DFT results

ordered Ba0.5Sr0.5O (space group R-3m) / r2SCAN / high-frequency relative permittivity 3.74 / frequency of the lowest Γ-point optical mode 77 cm⁻¹ / maximum zone-center phonon frequency with LO-TO splitting 438 cm⁻¹ / mean infrared-active phonon frequency 143 cm⁻¹